DFT results

Crystal & Theory & Remark & σ[ε(+2/0)], site-to-site [eV] & std. dev. of ε(+2/0) across sites, each charge state taken after any hop to lower energy [eV] & Site-to-site standard deviation of the ε(+2/0) charge-transition level, both charge states at the same site [eV] \\
\hline
oxygen vacancy in amorphous In–Hf–O (In:Hf = 5:1) & DD-PBE0 & a learned potential made the glass; not checked against measurements; leaves out sites that trap nothing; some of its traps are shallow in r2SCAN, and may ionise in a larger cell & 0.35 & 0.33 & 0.39 \\
an O vacancy in amorphous In-Si-Zn oxide (In:Si:Zn = 3:1:2) & HSE06 & a learned potential made the glass; not checked against measurements; the RPA puts such levels lower in energy; leaves out sites that trap nothing; some of its traps are shallow in r2SCAN, and may ionise in a larger cell & 0.52 & 0.43 & 0.58 \\